Calculated properties

At the Boltzmann equation in PET-MAD, on a structure that the potential relaxed and DFT didn't level, ZrTi<sub>4</sub>N<sub>6</sub> (space group C2/m) (temperature: 300) (remark: without scattering by electrons; metallic, and in good metals electrons carry most of the heat; the lattice part leaves out scattering by electrons, so may be too high) shows a lattice thermal conductivity along the b axis at room temperature from the Boltzmann transport equation with a machine-learning potential of 6.76 W/m-K and a lattice thermal conductivity along the c axis at room temperature (BTE, MLIP) of 6.84 W/m-K.